Calculated properties

| Crystal | Space group | Case | Method | Remark | Result |
|---|---|---|---|---|---|
| low quartz (SiO2) | - | vanadium atom occupying a Si lattice site, spin magnetic moments of 0 and 1 μB in charge states +1 and 0, respectively | DD-r2SCAN | such barriers missed their lab check, and real ones can be far lower | ΔE_b for hole capture, q = 0 (classical, from potential energy curves along the configuration coordinate) 1.22 eV; ΔE_b for h⁺ capture (Marcus), initial charge state 0 1.07 eV |
| monoclinic InGaZnO4 | #10 | vacancy-H pair (V_Zn–H_i), ordered cation arrangement, net magnetization 1 μB (q = 0), 0 μB (q = -1) | HISS | one charge is never the lowest (negative U); such barriers missed their lab check, and real ones can be far lower | classical barrier for electron capture at charge state 0 (configuration-coordinate diagram) 0.30 eV; Marcus electron-capture barrier, q = 0 0.22 eV; ΔE_b for hole capture, q = -1 (classical, from potential energy curves along the configuration coordinate) 0.00 eV; ΔE_b for h⁺ capture (Marcus), initial charge state -1 0.01 eV |